First-principles data

r2SCAN+rVV10 predicts that BiCa2Cl (#166) (gap: own, wavelength: 2000, thickness: 500) has a refractive-index anisotropy at 2000 nm of 0.084.